rhombohedral calcium disilicide (space group R-3m), 0.2 at.% excess Ca by RPBE + transition-state theory with r²SCAN vibrations (remark: the same calculation in r2SCAN missed its lab check on diffusion in compounds; a lower path may exist; may not be converged with the cell's size) → Arrhenius activation energy at 300 °C of the net-transport (not tracer) diffusivity of Ca (along c) 3.32 eV, log10 of the net-transport (not tracer) diffusivity of Ca in cm²/s at 100 °C (along c) -54.6, log10 of the net-transport (not tracer) diffusivity of Ca in cm²/s at 300 °C (along c) -37.0, log10 of the net-transport (not tracer) diffusivity of Ca in cm²/s at 400 °C (along c) -32.7